First-principles data

* V₂CuSi [P4/mmm]: DFT-r2SCAN crystal density 6.471 g/cm³, nearest-neighbor distance averaged over all atoms 2.511 Å, lattice parameter a 3.552 Å, lattice parameter c 3.937 Å, mean distance between the silicon site and the 12 closest atoms 2.605 Å
* NaIrSSe [R3m]: vdW-DF2 atomic volume 25.3 Å³/atom